First-principles data

Task: estimate the a study of an altermagnet's splitting in HSE06 (with r2SCAN's k-mesh correction) result for RuNd2NaO6 (space group P21/c) (remark: from a coarse k-mesh).
Answer: mean altermagnetic splitting in HSE06 0.026 eV

Task: estimate the a study of an altermagnet's splitting in HSE06 (with r2SCAN's k-mesh correction) result for NaPrTc2O6 (space group Pmn21) (remark: from a coarse k-mesh).
Answer: mean altermagnetic splitting in HSE06 0.015 eV